Computed values

ordered AlSb0.125As0.875 (F-43m), substitutional Zr on the Al site (ZrAl), ordered-alloy host, Wyckoff position 16e, coordinated by 4 As atoms (mean bond length 2.48 Å)
functional: DD-RSH-CAM
shortest Zr–As separation, defect charge +1: 2.60 Å
off-center distance of the Zr dopant, charge state +1: 0.07 Å
shortest Zr–As separation, defect charge 0: 2.63 Å
off-center distance of the Zr dopant, charge state 0: 0.03 Å